Computed values

HSE06 on r2SCAN geometries predicts that a Ga atom (bonded to 5 O; to 4 O without the defect; 3.65 Å from the defect) at interstitial H (charge -1; as a hydroxyl; nearest metals Ga at 2.4 Å, Ga at 2.5 Å, In at 2.6 Å, In at 2.9 Å and Ga at 3.3 Å) in amorphous InGaZnO_x (In/Ga/Zn molar ratio 3/2/1) (remark: such values missed their lab check; a learned potential made the glass; metals trap two of the electrons, and in HSE06 such forms are almost never as stable as charge +1) has a ⁷¹Ga C_Q of -13.6 MHz.